Crystal & Case & Functional & Remark & Si 2p core-level shift (CLS) referenced to the same atom in the defect-free cell [eV] \\
\hline
Si(001)–SiO$_{2}$ interface model 3 & Si atom (bonded to 4 Si at 2.39 to 2.55 Å; 0.8 Å from the defect's centre; 4.2 Å into the Si from the interface) at a Si vacancy (charge -1; spin moment 1 μB; 4.8 Å into the Si from the interface) in a stack & PBEsol ΔSCF on HSE06 geometries & atoms' shifts narrowly missed their lab check; one small model of the interface; the mean of any spin-split line; atoms move off their sites; the frozen core made Si's shifts 12% too large in test molecules & 0.21 \\